DFT results

| Crystal | Method | Shortest bond from adsorbate C to surface Ir [Å] | Longest C-C bond length within the adsorbate [Å] | C-H bond length within the adsorbate [Å] |
|---|---|---|---|---|
| CH3CH2C adsorbed on Ir(100) | rev-vdW-DF2 | 2.17 | 1.53 | 1.10 |